Computed values

formula & symmetry & method & result \\
\hline
Cu$_{2}$CdGeTe$_{2}$Se$_{2}$ & Fmm2, No. 42 & r2SCAN+rVV10 & EFG tensor eigenvalue V$_{zz}$ for Ge 1.84 ×10²¹ V/m²; EFG asymmetry parameter η at the Ge site 0.99; magnitude of e²qQ/h at the Ge site 8.71 MHz; highest nuclear quadrupole resonance frequency of germanium 1.33 MHz; EFG tensor eigenvalue V$_{zz}$ for Te 43.8 ×10²¹ V/m²; EFG asymmetry parameter η at the Te site 0.46 \\
ZrNi$_{2}$B$_{2}$ & Cmc2$_{1}$, No. 36 & r²SCAN & ε′(633 nm) -2.3; imaginary dielectric function ε$_{2}$(633 nm) 23 \\
Li$_{8}$N$_{2}$Se & I4$_{1}$md, No. 109 & r²SCAN & number of electrons in occupied 2p states per N atom 5.0; centroid of the occupied N 2p PDOS (E$_{VBM}$ = 0) -0.98 eV; number of electrons in occupied 4p states per Se atom 5.3; centroid of the occupied Se 4p PDOS (E$_{VBM}$ = 0) -2.80 eV \\
Sr$_{2}$CaLaIr & P4/mmm, No. 123 & r²SCAN & R(450 nm) 51 %; R(550 nm) 47 %; R(633 nm) 57 %; R(650 nm) 58 % \\
CsHgCl$_{3}$ & P3$_{2}$, No. 145 & r2SCAN + SOC & SOC-induced valence-band spin splitting 1 meV; CB spin splitting 0.00 meV \\
D03-ordered triiron aluminide & - & r²SCAN & density of states at the Fermi energy 1.13 per eV per atom \\
Sc4HfZr3 & Pmn21 & r²SCAN & mean Bader basin volume V$_{Bader}$ of Sc 15.8 Å3; mean Bader basin volume V$_{Bader}$ of Hf 35.5 Å3; mean Bader basin volume V$_{Bader}$ of Zr 30.6 Å3 \\
Cs$_{4}$BrCl$_{3}$ & Pm-3m, No. 221 & HSE & calculated band gap 5.9 eV \\
C$_{16}$H$_{17}$IO$_{3}$ & P-1, No. 2 & HSE & calculated band gap 4.3 eV \\
Gd$_{3}$IrGa$_{2}$AlGe$_{2}$ & Amm2, No. 38 & r²SCAN & nearest-neighbour bond length d(Ir–Al) 2.61 Å; nearest-neighbour bond length d(Ir–Ga) 2.67 Å; nearest-neighbour bond length d(Al–Ge) 2.77 Å; nearest-neighbour bond length d(Gd–Ir) 2.88 Å \\
HfTi$_{3}$Sb$_{2}$As$_{2}$ & P3m1, No. 156 & r²SCAN & E$_{form}$ -0.9 eV/atom \\
Mg2Ni3P & P63/mmc & r²SCAN & number of electrons in occupied 3d states per Ni atom 8.9; Ni 3d-band center vs. E$_{F}$ (occupied states) -2.10 eV; number of electrons in occupied 3p states per P atom 4.1; P 3p-band center vs. E$_{F}$ (occupied states) -5.21 eV \\
YSiSe$_{3}$ & P2$_{1}$/c, No. 14 & r²SCAN & EFG tensor eigenvalue V$_{zz}$ for Y -4.89 ×10²¹ V/m²; EFG asymmetry parameter η at the Y site 0.79; EFG tensor eigenvalue V$_{zz}$ for Si -3.57 ×10²¹ V/m²; EFG asymmetry parameter η at the Si site 0.28 \\
Ga$_{3}$Al$_{5}$ & Cmmm, No. 65 & r²SCAN & unscreened intraband plasma energy 11.91 eV; minimum Drude plasma frequency over polarization directions 11.81 eV; first (lowest) plasmon energy 14.94 eV; negative of the ratio of the real to the imaginary part of the permittivity at 633 nm 2.6; fraction of incident sunlight absorbed by an opaque specimen 8 %; T$_{vis}$ of a 10 nm film 7 % \\
LiBeAsO$_{4}$ & I-4, No. 82 & HSE & calculated band gap 6.6 eV \\
Mg5NbIr6 & Immm & r²SCAN & maximum ρλ over the transport axes 16.2 ×10⁻¹⁶ Ω m² \\
LaYPTe & R3m, No. 160 & r2SCAN+rVV10 & maximum ρλ over the transport axes 139 ×10⁻¹⁶ Ω m² \\
ZrAgAuZn & F-43m, No. 216 & r²SCAN & average volume per atom 18 Å³ per atom \\
YMg$_{4}$Ag$_{2}$ & P4$_{2}$/mnm, No. 136 & r²SCAN & EFG tensor eigenvalue V$_{zz}$ for Y -0.86 ×10²¹ V/m²; EFG asymmetry parameter η at the Y site 0.53; EFG tensor eigenvalue V$_{zz}$ for Mg 0.66 ×10²¹ V/m²; EFG asymmetry parameter η at the Mg site 0.34; magnitude of e²qQ/h at the Mg site 3.16 MHz; highest nuclear quadrupole resonance frequency of magnesium 0.929 MHz \\
TaNbNiRh & P4mm, No. 99 & r²SCAN & volume-normalised absorption cross-section of a small spherical particle in water over 400–700 nm 10 μm²/μm³; volume-normalised absorption cross-section of a small spherical particle in water over 700–1350 nm 3.9 μm²/μm³ \\
V3Ga & P4/mmm & r²SCAN & total magnetic moment per atom 0.0 Bohr magnetons per atom \\
CuNb$_{3}$Se$_{6}$ & P6$_{3}$/mcm, No. 193 & r²SCAN & nearest-neighbour bond length d(Cu–Se) 2.57 Å; nearest-neighbour bond length d(Nb–Se) 2.60 Å \\
La$_{3}$AuAl$_{3}$ & C2/m, No. 12 & r²SCAN & number of electrons in occupied 5d states per La atom 2.1; La 5d-band center vs. E$_{F}$ (occupied states) -1.63 eV; number of electrons in occupied 4f states per La atom 0.1; La 4f-band center vs. E$_{F}$ (occupied states) -1.16 eV; number of electrons in occupied 5d states per Au atom 9.5; Au 5d-band center vs. E$_{F}$ (occupied states) -4.95 eV \\
BaZn$_{2}$ & C2/m, No. 12 & r²SCAN & EFG tensor eigenvalue V$_{zz}$ for Ba -6.36 ×10²¹ V/m²; EFG asymmetry parameter η at the Ba site 0.44; magnitude of e²qQ/h at the Ba site 36.3 MHz; highest nuclear quadrupole resonance frequency of barium 18.7 MHz \\
C$_{20}$H$_{14}$S$_{2}$ & P-1, No. 2 & r2SCAN+rVV10 & mean Bader basin volume V$_{Bader}$ of C 10.9 Å3; mean Bader basin volume V$_{Bader}$ of H 6.5 Å3; mean Bader basin volume V$_{Bader}$ of S 28.4 Å3 \\
CdH$_{2}$SeBr$_{2}$ & Cmc2$_{1}$, No. 36 & r2SCAN+rVV10 & a-axis hole effective mass 1.1 mₑ; c-axis hole effective mass 2.5 mₑ; hole effective mass along b 5.4 mₑ \\
Sc$_{4}$Pd$_{2}$CuZn & R-3m, No. 166 & r²SCAN & E$_{form}$ -0.6 eV/atom \\
FeCo$_{5}$ & P-3m1, No. 164 & r²SCAN & width of the hyperbolic frequency range 0.00 eV; average interband contribution to Im(ε) in the 800–2500 nm range 19 \\
Mn$_{3}$Ge$_{5}$Br$_{16}$ & Cm, No. 8 & r2SCAN+U+rVV10 & mean Bader basin volume V$_{Bader}$ of Mn 12.3 Å3; mean Bader basin volume V$_{Bader}$ of Ge 17.8 Å3; mean Bader basin volume V$_{Bader}$ of Br 35.6 Å3 \\
elpasolite Cs$_{2}$NaLuF$_{6}$ & - & r²SCAN & hull distance 0.0 meV atom⁻¹; energy of cohesion 4.79 eV/atom; density 5.32 g/cc \\
AgZr2S4 & Fd-3m & r²SCAN & density of states at the Fermi energy 0.51 per eV per atom \\
Fr$_{2}$Sn$_{3}$Te$_{5}$ & C2/m, No. 12 & r2SCAN+rVV10 & hull distance 32 meV atom⁻¹; density 5.69 g/cc; formation enthalpy with spin-orbit coupling -0.582 eV/atom \\